DFT results

When the reaction O-H* + HfI4 → O-HfI3* + HI at a full inhibitor layer of bis(dimethylamino)dimethylsilane (bound by SiMe2(NMe2)2 + H* → SiC4H12N* + C2H7N; 2.1 per nm²), less one molecule per cell, on OH-terminated amorphous SiO₂ (4.1 OH nm⁻²) (supercell area of 1.45 nm²) is calculated with r2SCAN+rVV10 (remark: an unconfirmed saddle; one patch of a glass that a learned potential made; the reference layer relaxed to a lower form; the slab has a lower form), the reacting H-I distance at the transition state is 1.76 Å, the reacting Hf-O distance at the transition state is 2.05 Å, the reacting O-H distance at the transition state is 1.40 Å and the reacting Hf-I distance at the transition state is 4.07 Å. We ran PBE0-D3(BJ)//ωB97X-D3(BJ) on dissociative electron attachment to gas-phase RuF₂(CO) producing RuF₂⁻ and CO (remark: not checked against measurements) and found that its thermochemical threshold energy at 0 K is -0.61 eV. When Mo(NH₂)Br₃* → Mo(NH₂)Br₂* + Br* on the Mo/N-terminated β-Mo₂N(001) surface is calculated with harmonic transition-state theory on r2SCAN+rVV10//rev-vdW-DF2 (remark: the same calculation in rev-vdW-DF2 missed its lab check on barriers; may include the slab's own magnetism), the log10 of the forward rate constant in s⁻¹ (200 °C) is 5.4, the log10 of the forward rate constant in s⁻¹ (300 °C) is 6.7 and the log10 of the forward rate constant in s⁻¹ (400 °C) is 7.7. We ran r2SCAN-D4//ωB97X-D3(BJ) on the gas-phase dissociation Ir(iPr-amd)(CO) → Ir(iPr-amd) + CO (iPr-amd: N,N'-diisopropylacetamidinato) (remark: not checked against measurements) and found that its bond dissociation energy at 0 K is 3.58 eV. When the etch step *Ru + *Br → RuBr(g) (the Ru is an adatom, and takes Br from the terrace) on Ru(0001) with 1.0 Br/nm² on the terrace (cell area 1.01 nm²) is calculated with rev-vdW-DF2//r2SCAN+rVV10 (remark: not checked against measurements; a structure isn't fully relaxed; its electronic state is in doubt), the reaction energy (to the adsorbed products, before desorption) is 0.38 eV. When an O atom (bonded to 2 In and 1 Zn at 1.90 to 2.05 Å) in amorphous oxide with a metal composition of In:Ga:Zn = 3:1:2 (pristine, quenched model 5) is calculated with r2SCAN with semicore states (remark: such values missed their lab check; a learned potential made the glass), the quadrupole coupling C_Q of ¹⁷O is 5.63 MHz. We ran transition-state theory on rev-vdW-DF2//r2SCAN+rVV10 on the reaction O-H* + GaMe3 → O-GaMe2* + CH4 (GaMe3 = trimethylgallium) at a full inhibitor layer of (dimethylamino)trimethylsilane (bound by SiMe3(NMe2) + H* → SiC3H9* + C2H7N; 2.7 per nm²) on OH-terminated amorphous Al₂O₃ (7.2 OH nm⁻²) (10 Pa gas pressure, 1.11 nm² cell) (remark: not checked against measurements; one patch of a glass that a learned potential made; the slab has a lower form; with estimated vibrations) and found that its Arrhenius activation energy of the reaction from the adsorbed state (250 °C) is 0.91 eV, its log10 of the rate constant of the reaction from the adsorbed state in s⁻¹ (250 °C) is 1.2, its log10 of the reverse rate constant in s⁻¹ (250 °C) is -5.4, its Arrhenius activation energy of desorption of the gaseous product (250 °C) is 0.03 eV, its log10 of the rate constant of desorption of the gaseous product in s⁻¹ (250 °C) is 12.2 and its log10 of the reaction probability per collision (250 °C) is -10.8. We ran r2SCAN with HSE06 band edges on interstitial As in CaF2 (Fm-3m) (remark: a lower state may be missing; an unsure finite-size correction; the host's gap may be too narrow) and found that its transition level above valence band (+3/+2) is 4.14 eV and its transition level below conduction band (+3/+2) is 5.30 eV.